First-principles data

compound & space group & case & lab value & functional & remark & result \\
\hline
Pt2Si & I4/mmm & In substituting for Pt, 1 in 16 & - & r2SCAN & - & density of states N(E) averaged over approximately E$_{F}$ ± 0.4 eV 0.312 states/eV per atom \\
MnFe$_{5}$Ge$_{3}$ & P$\bar{3}$1m & Mo$_\text{Mn}$ center (8-fold site), 1-in-4 replacement & - & GAM & doubtful: it includes the strain energy of another functional's geometry & substitutional energy -0.24 eV \\
β-USi2 & P6/mmm & (11-20) surface, 6.0 Å film & - & PBEsol & - & calculated electronic band gap 0.00 eV \\
GaSI & Pmn21 & - & GaSI (phase not stated): density 3.74 g/cm³ & r2SCAN+D3(BJ) & - & unit-cell parameter a 3.818 Å; unit-cell edge length b 8.993 Å; lattice parameter c 5.150 Å; mass per unit volume 4.295 g/cc; avg. NN distance r$_{NN}$ 2.360 Å; average bond length from Ga to its 4 closest atoms 2.368 Å \\